formula	symmetry	functional	formation enthalpy [eV/atom]
tetragonal Au5ScSi	P4/mmm	SOGGA	-0.35